Computed values

vdW-DF2 run on C₂H₄ on the bare rhodium (111) surface, molecular adsorption, coverage 1.01 nm⁻² (remark: the same calculation in r2SCAN+rVV10 missed its lab check) finished: adsorption energy (negative if bound) = -0.69 eV
rev-vdW-DF2 run on Si(001)-(2×1) surface terminated with hydrogen except at the reaction site, band of the Ge-Cl stretch of Cl bonded to Ge (one mode per cell) at the reacting site before the step Cl* + H* → HCl(g) (with one atom from each of two neighbouring top atoms that aren't dimerised (GeH-Cl and GeH-H); each site atom also has an outer H), cell area 2.4 nm² finished: harmonic wavenumber = 364 cm-1
r2SCAN+rVV10 run on Ca-Hf co-doped wurtzite AlN with 25% Ca and 25% Hf on the cation sites, 0 GPa, one Al₂₄Ca₁₂Hf₁₂N₄₈ quasirandom supercell, spatially uniform +P to −P switching through P6_3/mmc finished: mean travel of the anions relative to the cations = 0.994 Å, effective charge of an anion over its travel = -3.09 e
PBEsol run on Ir (Fm3̄m, no. 225), molybdenum replacing iridium at the pure edge (1/2)⟨110⟩ dislocation, b = 1/2⟨110⟩, line direction ⟨112⟩, slip plane (111), defect spacing of 9.4 Å along the line (remark: the same calculation in r2SCAN missed its lab check in other metals) finished: binding energy to the dislocation (positive if they attract) = 0.39 eV
r2SCAN + T-matrix and Boltzmann transport run on wurtzite ZnO, nitrogen at the oxygen position (N_O), q = -1, n_def = 1 × 10²⁰ cm⁻³, no scattering by free carriers (remark: this method missed its lab check on dopants that give free carriers; the defect's scattering is probably a little low) finished: mean phonon-defect scattering rate from the force-constant change alone (1.5 THz) = 0.30 ns⁻¹, mean phonon-defect scattering rate from the force-constant change alone (2 THz) = 0.84 ns⁻¹, mean phonon-defect scattering rate from the force-constant change alone (3 THz) = 11 ns⁻¹, mean phonon-defect scattering rate from the force-constant change alone (4 THz) = 7.2 ns⁻¹
RPBE at r2SCAN's lattice run on corundum (Al₂O₃), nitrogen interstitial (Nᵢ), charge state 0, C1 symmetry finished: bond length N-O (at the defect) = 1.344 Å
ωB97X-D3(BJ) run on pre-reaction complex of the gas-phase ligand exchange RhCl(PF₃)₂ + SiH₃N(CH₃)₂ → Rh(N(CH₃)₂)(PF₃)₂ + SiH₃Cl, multiplicity: singlet finished: entropy at 298 K and 1 bar relative to the separated reactants = -204.9 J/(mol K), total Hirshfeld charge on the first reactant's atoms = -0.14 e
r2SCAN run on amorphous Ga-Zn-O with Ga:Zn = 1:2, Zn atom (bonded to 4 O; 2.49 Å from the defect) at interstitial H (charge +1; as a hydroxyl; nearest metals Zn at 2.3 Å, Zn at 2.4 Å, Ga at 2.5 Å, Zn at 2.5 Å and Zn at 2.6 Å) (remark: not checked against measurements; a learned potential made the glass; without the cell's charged background, about 0.2 eV higher per unit of positive charge; with the core hole its sign may differ) finished: initial-state Zn 1s binding-energy shift (relative to its element's mean in the defect-free film) = 0.11 eV, initial-state Zn 1s binding-energy shift (relative to the same atom without the defect) = 0.15 eV